Within DFT-PBEsol, a single Ir adatom on Ir(111) with Au in a quarter of its top layer (remark: not checked against measurements; the added element's arrangement is assumed) is found to have an adatom migration barrier for hopping in the most favourable direction of 1.429 eV and an adatom–surface atom exchange barrier, Eex of 1.530 eV. a single Ir adatom on W(110) was studied in DFT-PBEsol (remark: the same calculation in r2SCAN+rVV10 missed its lab check on barriers), where its adatom migration barrier for hopping in the most favourable direction equals 0.911 eV. one Cu adatom on Cu(100) with substitutional Co at x = 0.25 in the first atomic layer was studied in RPBE (remark: not checked against measurements; the added element's arrangement is assumed), where its adatom migration barrier for hopping in the most favourable direction equals 0.578 eV and its adatom–surface atom exchange barrier, Eex equals 0.711 eV. Within DFT-PBEsol, a single tantalum atom on the (110) face of molybdenum (remark: the same calculation in r2SCAN+rVV10 missed its lab check on barriers) is found to have an adatom migration barrier for hopping in the most favourable direction of 0.534 eV. a single W adatom on Ru(0001) was studied in DFT-PBEsol (remark: the same calculation in r2SCAN+rVV10 missed its lab check on barriers), where its adatom migration barrier for hopping in the most favourable direction equals 0.640 eV. a single ruthenium atom on the (100) face of tantalum was studied in DFT-PBEsol (remark: the same calculation in r2SCAN+rVV10 missed its lab check on barriers), where its adatom migration barrier for hopping in the most favourable direction equals 1.864 eV and its adatom–surface atom exchange barrier, Eex equals 2.207 eV. a single molybdenum atom on the (101̄0) face of cobalt was studied in r2SCAN+rVV10 (remark: this method missed its lab check on barriers; functionals disagree on its spin), where its adatom migration barrier for hopping in the most favourable direction equals 0.047 eV, its surface migration energy by the hopping mechanism, second easiest direction equals 0.994 eV and its adatom–surface atom exchange barrier, Eex equals 0.773 eV. Within r2SCAN+rVV10, an isolated Mo adatom on Rh(111) covered with 0.25 ML of C (remark: not checked against measurements; the slab's magnetism may be an artefact; the added element's arrangement is assumed) is found to have an adatom migration barrier for hopping in the most favourable direction of 1.456 eV.